- CsCl-type LuRh: r2SCAN meta-GGA D_calc 12.46 g/cm³, E_coh 5.90 eV atom⁻¹, N(EF) 0.32 per eV per atom
- BaPaTiTaO6 (P4/mmm): r2SCAN meta-GGA formation energy -3.24 eV atom⁻¹
- TaCoIr (P6_3/mmc): r2SCAN meta-GGA net magnetization 0.00 Bohr magnetons per atom
- Cu2Si2O5 (P-1): r2SCAN meta-GGA net magnetization 0.00 Bohr magnetons per atom
- Li2NiO3 (C2/m): DFT (PBE) atomic volume 8.2 Å3/atom
- BaSrHf2Te6 (Pmc2_1): r²SCAN+rVV10 D_calc 6.89 g/cm³, energy relative to competing phases 29 meV/atom, E_coh 4.65 eV atom⁻¹
- LaCu2Ag3 (P6/mmm), element: H: r2SCAN meta-GGA calculated bandgap of the H-filled structure 0.00 eV
- Gd3MnCl (P3m1): DFT (PBE) net magnetization 2.97 Bohr magnetons per atom
- Rb2TaAgPo4 (C2): r²SCAN+rVV10 D_calc 6.80 g/cm³, E_coh 3.37 eV atom⁻¹
- ordered Ge0.5Si0.5O2 (P-42_1m): r²SCANh formation energy -2.38 eV atom⁻¹
- K2Li3InTe4 (Ibam): HSEsol calculated smallest direct gap 2.48 eV, calculated SOC-corrected band gap 2.21 eV, D_calc 4.00 g/cm³, energy relative to competing phases -8 meV/atom
- Na4CoS4 (P-42_1c): r2SCAN meta-GGA D_calc 2.33 g/cm³, energy relative to competing phases 118 meV/atom, E_coh 3.22 eV atom⁻¹
- Ti6Nb7Mo3Cu2 (P4mm): r2SCAN meta-GGA D_calc 7.60 g/cm³, energy relative to competing phases 66 meV/atom, E_coh 5.46 eV atom⁻¹, N(EF) 1.30 per eV per atom
- Li4Ba5Cd2S9 (R-3m): r²SCAN+rVV10 calculated smallest direct gap 1.07 eV
- MgBe2H6 (C2): HSE06 hybrid DFT net magnetization 0.00 Bohr magnetons per atom
- NaRh2B2 (Fddd): r2SCAN meta-GGA atomic volume 14.0 Å3/atom
- Cs2AgAuCl6 (I4/mmm): r²SCAN+rVV10 formation energy -1.38 eV atom⁻¹
- HfSnSeS2 (Pnma), gap: HSE06, wavelength: 589, thickness: 500: r²SCAN+rVV10 calculated Kane energy at the minimum direct band gap 0.05 eV
- Ti3FeB5 (Amm2): r2SCAN meta-GGA formation energy -0.88 eV atom⁻¹
- CrAt3 (R-3): HSE06+D3 calculated smallest direct gap 1.38 eV, D_calc 8.21 g/cm³
- SiTeS (R-3): r2SCAN meta-GGA atomic volume 34.9 Å3/atom
- Hf3Ir3B2As (P-6): r2SCAN meta-GGA K0 234 GPa
- K2Ti5O8N2 (C2/m): HSE06 hybrid DFT calculated smallest direct gap 3.54 eV
- Lu2AgCuSe4 (P2/m): r2SCAN meta-GGA atomic volume 22.7 Å3/atom